First-principles data

V₆O₇F₅ in Amm2, ordered Amm2 structure with 60% unlike-atom pairs by PET-OMat-S (machine-learned potential) -> total energy with respect to the Amm2 configuration with 62% unlike-atom pairs 1.878 meV/atom